Calculations on Cu3Fe2Ni5 (P4/mmm, #123) with WC (remark: doubtful: it includes the strain energy of another functional's geometry) yield a formation energy of 0.06 eV/atom.

With SevenNet-0 (machine-learned potential), we obtain for Pb2NbTiO6 (P4/mmm) a formation energy of -2.15 eV/atom.

Calculations on Au2AgIn3Sn6 (Cm, #8) with PBE yield a formation energy of -0.02 eV/atom.

With PBE+D3(BJ), we obtain for W2S3Te (Imm2, #44) a formation energy of -0.70 eV/atom.

Calculations on Ta3CN2 (Imm2, #44) (Imm2 order with 33% unlike pairs) with revTPSS (remark: doubtful: it includes the strain energy of another functional's geometry) yield a formation energy of -0.94 eV/atom.

Calculations on Sn4C3Ge (P-43m) with PBE yield a formation energy of 0.78 eV/atom.

Calculations on WSSe (P-6m2) with PBE+D3(BJ) yield a formation energy of -0.74 eV/atom.

Calculations on KScNb2O6 (Amm2, #38) with PW91 (remark: doubtful: it includes the strain energy of another functional's geometry) yield a formation energy of -2.67 eV/atom.

Calculations on WTiSi2 (P-6m2, #187) with PBE yield a formation energy of -0.27 eV/atom.

Calculations on In3Ga2AlN6 (P3m1) with r²SCAN yield a formation energy of -0.44 eV/atom.

Calculations on Sn2GeSi (R3m, #160) with PBEsol yield a formation energy of 0.07 eV/atom.

With LDA, we obtain for W3SnS7Se (P3m1, #156) (remark: doubtful: it includes the strain energy of another functional's geometry) a formation energy of -0.69 eV/atom.